surface decomposition of MoOI$_4$* to MoOI$_3$* + I* on the Si termination of tetragonal-phase MoSi$_2$(112) by r2SCAN+rVV10//rev-vdW-DF2 (remark: the same calculation in rev-vdW-DF2 missed its lab check; the surface itself rearranges) -> activation energy from the adsorbed reactant 0.16 eV
decomposition of surface-bound Nb(CH$_3$)$_3$Cl$_2$ to surface-bound Nb(CH$_3$)$_2$Cl$_2$ and CH$_3$ on silicon-terminated NbSi$_2$(10$\bar{1}$2) by optB88-vdW//rev-vdW-DF2 (remark: the same calculation in rev-vdW-DF2 missed its lab check) -> activation energy from the adsorbed reactant 0.16 eV, transition-state energy relative to the gas-phase reactant -1.40 eV
Ir–Cl bond scission in IrCl* to give Ir* and Cl* on I-modified Ir(111) (5.8 I adatoms per nm²), cell cross-section 1.03 nm^2 by RPBE//rev-vdW-DF2 -> activation energy from the adsorbed reactant 0.74 eV, reverse activation barrier from the separately adsorbed products 0.82 eV, TS energy shift, covered minus clean surface, gas-referenced -0.18 eV
dissociation of adsorbed RhCl(CO)$_2$ into adsorbed Rh(CO)$_2$ and Cl on O-precovered Rh(111) (9.9 O atoms per nm²), cell cross-section 1.01 nm^2 by RPBE//rev-vdW-DF2 (remark: the layer rearranges into a higher form than its reference, and a lower one may exist; the search may have missed a lower arrangement of the layer) -> activation energy from the adsorbed reactant 0.72 eV, reverse activation barrier from the separately adsorbed products 0.30 eV, transition-state energy relative to the gas-phase reactant 0.29 eV, TS energy shift, covered minus clean surface, gas-referenced 2.02 eV
*SiFCH3 → *SiCH3 + *F on C54-TiSi2(111) (Si-terminated) by r2SCAN+rVV10//rev-vdW-DF2 (remark: the same calculation in rev-vdW-DF2 missed its lab check) -> activation energy from the adsorbed reactant 0.88 eV
the reaction Ru(EtCp)(dmpd)* → Ru(cyclo[C(CH2CH2)CHCHCHCH])(dmpd)* + H* on Ru(10-11), dmpd: 2,4-dimethylpentadienyl by r2SCAN+rVV10//rev-vdW-DF2 (remark: the same calculation in rev-vdW-DF2 missed its lab check) -> activation energy from the adsorbed reactant 0.85 eV, transition-state energy relative to the gas-phase reactant -1.44 eV
reaction AlH2(Cp)* → AlH2* + (Cp)* on Al/Sc-terminated Al3Sc(111) by rev-vdW-DF2 (remark: this method missed its lab check) -> activation energy from the adsorbed reactant 0.12 eV, transition-state energy relative to the gas-phase reactant -1.63 eV
reaction star-C4* → CCC* + C* on Si-terminated IrSi(011) (axes b < a < c), star-C4: three bare carbon atoms around a fourth by optB88-vdW//rev-vdW-DF2 (remark: the same calculation in rev-vdW-DF2 missed its lab check) -> activation energy from the adsorbed reactant 1.18 eV
fragmentation of surface-bound Al(N(CH$_3$)$_2$)(C$_2$H$_5$) into Al(C$_2$H$_5$) and N(CH$_3$)$_2$ adsorbates on the aluminum-terminated (110) facet of Al$_3$Ta by r2SCAN+rVV10//rev-vdW-DF2 (remark: the same calculation in rev-vdW-DF2 missed its lab check) -> activation energy from the adsorbed reactant 1.03 eV
the reaction Al(N(CH3)3)* → Al* + N(CH3)3* on Al-terminated γ-TiAl(110) by r2SCAN+rVV10//rev-vdW-DF2 (remark: the same calculation in rev-vdW-DF2 missed its lab check; the energy of spin polarization is rev-vdW-DF2's; the slab's lower magnetic state isn't used) -> activation energy from the adsorbed reactant 1.07 eV
the reaction MoO2Cl2* → MoOCl2* + O* on Mo(110) precovered with 10.7 O per nm², 1.12 nm² cell by rev-vdW-DF2 (remark: this method missed its lab check on clean surfaces' barriers; the layer rearranges into a higher form than its reference, and a lower one may exist; an adsorbed state may be short-lived; it may split as it lands; the layer has a lower arrangement that the search missed; the barrier may be far too high, as the path may not begin at the reactant's lowest pose) -> activation energy from the adsorbed reactant 0.66 eV
F–H bond cleavage in adsorbed HF, leaving F* and H*, on NiSi$_2$(111) with Si termination by r2SCAN+rVV10//rev-vdW-DF2 (remark: the same calculation in rev-vdW-DF2 missed its lab check) -> activation energy from the adsorbed reactant 0.46 eV, transition-state energy relative to the gas-phase reactant 0.26 eV
loss of one H atom from adsorbed CH$_3$C(CH$_2$)N to the Co/Si-terminated CoSi(100) surface, leaving CH$_3$C(CH)N* and H* by optB88-vdW//rev-vdW-DF2 (remark: the same calculation in rev-vdW-DF2 missed its lab check) -> activation energy from the adsorbed reactant 0.68 eV
decomposition of adsorbed Al(Me-amd)Cl to adsorbed Al(Me-amd) and adsorbed Cl on NiAl(110) terminated by both Al and Ni, Me-amd: N,N'-dimethylacetamidinate by r2SCAN+rVV10//rev-vdW-DF2 (remark: the same calculation in rev-vdW-DF2 missed its lab check) -> activation energy from the adsorbed reactant 0.53 eV
decomposition of surface-bound cyclo[CH(SiI)CHCHCHCH] to surface cyclopentadienyl and surface SiI on CoSi$_2$(111) terminated by Si by RPBE//rev-vdW-DF2 -> activation energy from the adsorbed reactant 0.33 eV
reaction Ta((CH3)3CN)(N(CH3)2)3(NH2)* → Ta((CH3)3CN)(HN(CH3)2)(N(CH3)2)2(NH)* on N-terminated ε-TaN(10-11) by r2SCAN+rVV10//rev-vdW-DF2 (remark: the same calculation in rev-vdW-DF2 missed its lab check) -> activation energy from the adsorbed reactant 1.31 eV
SiH$_3$CH$_2$CHCH$_2$* → CH$_2$CHCH$_2$* + SiH$_3$* reaction on silicon-terminated PtSi(011) (axes b < a < c) by optB88-vdW//rev-vdW-DF2 (remark: the same calculation in rev-vdW-DF2 missed its lab check) -> activation energy from the adsorbed reactant 1.03 eV, transition-state energy relative to the gas-phase reactant -0.68 eV
bond scission of adsorbed CH$_3$NC that gives CH$_2$NC* and H* on nickel (111) by RPBE//rev-vdW-DF2 -> activation energy from the adsorbed reactant 1.57 eV
the reaction CH2CCHCC* → CHCCHCC* + H* on Sc/Si-terminated ScSi(010) (axes c < a < b) by rev-vdW-DF2 (remark: this method missed its lab check) -> activation energy from the adsorbed reactant 1.05 eV
the reaction C2H4* → 2 CH2* on Ru/Si-terminated CsCl-type RuSi(110) by RPBE//rev-vdW-DF2 -> activation energy from the adsorbed reactant 2.09 eV, transition-state energy relative to the gas-phase reactant 1.81 eV
the reaction Al(acac)(CH3)* → Al(acac)* + CH3* on Al/Co-terminated CoAl(110), acac: acetylacetonate by r2SCAN+rVV10//rev-vdW-DF2 (remark: the same calculation in rev-vdW-DF2 missed its lab check; the program warned about an electronic state; the slab's lower magnetic state isn't used) -> activation energy from the adsorbed reactant 0.52 eV
CH$_3$CH$_2$CH$_2$C* → CH$_3$CH$_2$CHC* + H* on the Al-terminated Al$_3$Ti(110) surface by RPBE//rev-vdW-DF2 -> activation energy from the adsorbed reactant 0.75 eV
reaction Al(CH3)* → Al* + CH3* on Al-terminated RuAl(100) by rev-vdW-DF2 (remark: this method missed its lab check) -> activation energy from the adsorbed reactant 0.18 eV
loss of one H atom from adsorbed Rh(CH$_2$CHCH$_2$)$_3$ to the Al/Rh-terminated RhAl(110) surface, leaving Rh(CH$_2$CHCH$_2$)$_2$(CH$_2$CHCH)* and H* by optB88-vdW//rev-vdW-DF2 (remark: the same calculation in rev-vdW-DF2 missed its lab check; the barrier may be too low, as DFT didn't follow the whole path) -> activation energy from the adsorbed reactant 0.61 eV, transition-state energy relative to the gas-phase reactant -0.21 eV
the reaction CCCCC* → CCC* + C2* on Al/Ir-terminated IrAl(110) by r2SCAN+rVV10//rev-vdW-DF2 (remark: the same calculation in rev-vdW-DF2 missed its lab check) -> activation energy from the adsorbed reactant 1.20 eV
decomposition of surface-bound SiBrN(CH$_3$)$_2$ to surface-bound N(CH$_3$)$_2$ and SiBr on silicon-terminated Mo$_3$Si(110) by r2SCAN+rVV10//rev-vdW-DF2 (remark: the same calculation in rev-vdW-DF2 missed its lab check) -> activation energy from the adsorbed reactant 0.72 eV
bond scission of adsorbed SiF(CH$_3$)$_3$ that gives Si(CH$_3$)$_3$* and F* on tungsten (110) by rev-vdW-DF2 (remark: this method missed its lab check) -> activation energy from the adsorbed reactant 0.68 eV, transition-state energy relative to the gas-phase reactant 0.14 eV
loss of one O atom from adsorbed HCO to the Ni/Si-terminated NiSi(111) surface, leaving CH* and O* by optB88-vdW//rev-vdW-DF2 (remark: the same calculation in rev-vdW-DF2 missed its lab check) -> activation energy from the adsorbed reactant 0.54 eV
the reaction CH2CH2OH* → CHCH2OH* + H* on Co(0001) by rev-vdW-DF2 (remark: this method missed its lab check) -> activation energy from the adsorbed reactant 0.41 eV
CH$_3$CH* decomposition to CH$_3$* + CH* on an Si-terminated MnP-type RhSi(011) slab with axes labelled so that b < a < c by RPBE//rev-vdW-DF2 -> activation energy from the adsorbed reactant 2.07 eV
surface decomposition of CCN* to C2* + N* on the Al termination of θ-CuAl$_2$(001) by rev-vdW-DF2 (remark: this method missed its lab check) -> activation energy from the adsorbed reactant 1.80 eV
surface decomposition of SiF$_3$I* to SiF$_2$I* + F* on the Si termination of tetragonal-phase WSi$_2$(112) by rev-vdW-DF2 (remark: this method missed its lab check) -> activation energy from the adsorbed reactant 0.86 eV, transition-state energy relative to the gas-phase reactant 0.48 eV